Calculated properties

When AgLiSe6Sr2Y2 in No. 38 is calculated with DFT-PBEsol, the effective mass of electrons is 0.60 m0.

When Br6NiRa in No. 166 is calculated with optB86b-vdW, the density of states N(E) averaged over approximately E_F ± 0.2 eV is 0.458 states/eV per atom.

When I6InNaSr2 in No. 146 is calculated with DFT-PBEsol, the calculated band-gap energy is 3.0 eV.

We ran DSH on Ba3CdO4 in No. 65 (lattice parameters set to Ba3SrO4 values) and found that its calculated minimum direct band gap is 3.923 eV.

We ran PET-MAD-S 1.6 (machine-learned potential) on ordered Cs2Cd0.5Hg0.5Br in No. 38 and found that its ΔH_f is -1.1 eV atom⁻¹.

When Ba3Sc4O9 in R-3 is calculated with DFT-PBEsol (remark: doubtful: two programs disagree under PBEsol), the harmonic average of the effective mass of holes over crystal directions is 1.213 m0.

When BiO3Sc in No. 9 (-1.5% (100) biaxial strain) is calculated with HISS+SOC, the calculated band-gap energy is 3.9 eV.

We ran HSE06+BSE on Ca2LiNS in No. 123 and found that its median energy of optical excitations is 5.068 eV.

We ran DFT-r2SCAN on PPdY in No. 194 (remark: without LO-TO splitting) and found that its highest phonon wavenumber at q = 0 (without LO–TO splitting) is 312 cm-1.

We ran PET-OMat-S (machine-learned potential) on La2Ir2Ni in Immm (+4.5% biaxial strain in the (001) plane) and found that its lowest ω_opt(Γ) (< 0 if imaginary) is 61.23 cm-1.

We ran r2SCAN+rVV10 on MoTe8TiW2 in No. 187 and found that its ΔH_f is -0.3 eV atom⁻¹.

When InLaPdPt in No. 160 is calculated with PET-OMat-S (machine-learned potential) (remark: without LO-TO splitting), the highest phonon wavenumber at q = 0 (without LO–TO splitting) is 164 cm-1.

We ran DFT-r2SCAN on CaAgIn in I4/mmm and found that its average volume per atom is 26 Å³ per atom.

When 3R-tungsten(IV) sulfide (shear strain of +2.25% between the [11-20] and [0001] directions) is calculated with r2SCAN+D3(BJ), the lowest ω_opt(Γ) (< 0 if imaginary) is 299.2 cm-1.

We ran MACE-MPA-0 (machine-learned potential) on AsInSb2Se2Te4 in No. 6 (remark: doubtful: it includes the strain energy of another functional's geometry) and found that its ΔH_f is -0.2 eV atom⁻¹.

We ran r2SCAN+D4 on ordered BiSBr0.5I0.5 in No. 25 and found that its calculated band-gap energy is 1.7 eV.

When Sc2PbGe in Pm is calculated with DFT-r2SCAN, the density is 6.924 g/cm^3, the mean NN distance is 2.836 Å, the average distance between Pb and its 9 nearest neighbours is 2.975 Å and the average distance between Ge and its 9 nearest neighbours is 2.976 Å.

We ran DFT-PBEsol on ordered Mg0.25Hg0.25Cd0.5Te in No. 8 and found that its effective mass of electrons is 0.05 m0.

When Mg2NbPb in No. 12 is calculated with HISS, the density of states N(E) averaged over approximately E_F ± 0.4 eV is 0.370 states/eV per atom.

When Al3GaN3P in No. 38 (-1% [010] uniaxial strain) is calculated with DFT-r2SCAN, the lattice parameter a is 3.293 Å, the unit-cell parameter b is 6.631 Å, the c-axis lattice parameter is 9.289 Å, the density is 3.662 g/cm^3, the mean NN distance is 1.981 Å and the smallest first-neighbour distance of phosphorus is 2.171 Å.

When trisilver phosphate in No. 164 (+1% strain along the [11-20] axis, no transverse cell relaxation) is calculated with PET-OMAD-S (machine-learned potential) (remark: without LO-TO splitting), the highest phonon wavenumber at q = 0 (without LO–TO splitting) is 964 cm-1.

We ran DFT-HSE06 on Ir3Zn in No. 187 (remark: without LO-TO splitting) and found that its highest phonon wavenumber at q = 0 (without LO–TO splitting) is 235 cm-1.

When Cd3Zn5S6Se2 in P3m1 is calculated with HLE17, the harmonic average of the effective mass of holes over crystal directions is 0.596 m0.

When LiSe2Zr in No. 164 (+1.5% [0001] uniaxial strain) is calculated with HSEsol, the density of states N(E) averaged over approximately E_F ± 0.2 eV is 0.343 states/eV per atom, the ⟨v_F⟩ is 6.078 10⁵ m/s, the strain energy is 1.253 meV per atom and the axial stress under uniaxial loading (tensile positive) is 1.294 GPa.